First-principles data

Formula, Space group, Functional, Remark, Bulk over shear modulus, Longitudinal sound speed [km/s], Transverse sound speed [km/s], Mean sound speed [km/s], Debye temperature [K], Minimum lattice thermal conductivity [W/(m K)]
Pt2Ag5, C2/m, r2SCAN, "metallic, and in good metals electrons carry most of the heat", 3.47, 3.79, 1.73, 1.95, 228, 0.62